[OFR2] cubic O12 Sr1 W4 (#229), neutral W-site vacancy (VW), vs. pure elements, 34 atoms/cell (remark: doubtful: it includes the strain energy of another functional's geometry): formation enthalpy = 12.60 eV
[HSE06] open-framework Si (Si24), substitutional Ti impurity (TiSi) (site 3 of 3), substituted fraction x = 1/36: computed widest band gap in the vicinity of the Fermi level = 0.994 eV, computed HOMO-LUMO gap = 0.994 eV; vs experimental value: undoped Si (orthorhombic o-Si24 (CAS zeolite type), Cmcm): band gap = 1.3 eV (quasidirect, approximate)